Computed values

Crystal; Symmetry; Case; Theory; Remark; Result
Ca3SiO; Imma; under uniaxial strain of -1.2% in the [010] direction; r²SCAN; without LO-TO splitting; top zone-centre optical mode 414 cm⁻¹
NaH3N3C3O3Cl; R3m; -1.5% biaxial strain parallel to (0001); HISS; -; calculated band gap 7.27 eV